Diffusion of interstitial phosphorus in 4H-silicon carbide (path: the lowest for long-range travel within one plane, charge -1) was studied in HSE06 (remark: not checked against measurements), where its migration energy equals 1.31 eV. Within RPBE, the aluminum self-interstitial (Al_i) in cubic Al2Y (Fd-3m, No. 227) (remark: the same calculation in r2SCAN missed its lab check on diffusion in compounds) is found to have a migration energy of 0.21 eV and an activation enthalpy of diffusion, ΔHf + ΔHm, at stoichiometry and 300 °C of 3.79 eV.